Formula  System  Functional  Remark  298 K reaction entropy at 1 bar [J/(mol K)]  Change in zero-point energy on reaction [kJ/mol]
the gas-phase insertion Pt(CH3)2(CO)2 + SiCl2 → Pt(SiCl2CH3)(CH3)(CO)2  -  ωB97X-D3(BJ)  -  -176.8  6.4
gas-phase protolysis Pt(acac)2 + (CH3)3CNH2 → Pt((CH3)3CNH)(acac) + Hacac  Hacac: acetylacetone (enol), acac: acetylacetonate  ωB97X-D3(BJ)  -  34.7  -3.3
the gas-phase ligand exchange Ir(hfac)(CO)2 + SiH2Cl2 → IrCl(CO)2 + SiH2ClOC(CF3)(CHC(CF3)(O))  hfac: hexafluoroacetylacetonate  ωB97X-D3(BJ)  -  34.9  -1.5
gas-phase abstraction Cu(P(CH3)3)Cp + Cl → Cu(P(CH2)(CH3)2)Cp + HCl  -  ωB97X-D3(BJ)  -  36.9  -19.1
protonolysis reaction Hf(NH2)I3(g) + NH3(g) → Hf(NH2)2I2(g) + HI(g)  -  ωB97X-D3(BJ)  -  -7.9  -12.2
gas-phase reaction Ru(EtCp)(dmpd) + Si(NH2)4 → Ru(EtCp)(NH2) + Si(NH2)3(CH(C(CH2)(CH3))2)  second reactant: a molecular model of an amino group; surface modeled: silicon nitride; dmpd: 2,4-dimethylpentadienyl  ωB97X-D3(BJ)  -  62.6  -9.0
gas-phase abstraction Ir(MeCp)(chd) + F → Ir(cyclo[C(CH2)CHCHCHCH])(chd) + HF  chd: 1,3-cyclohexadiene  ωB97X-D3(BJ)  -  16.4  -11.7
vapor-phase conversion of Ru(CH3)Cl3 and Al(CH3)3 into Ru(CH3)2Cl2 and Al(CH3)2Cl by exchange of ligands  -  ωB97X-D3(BJ)  a ground state's spin is unsure  17.3  4.8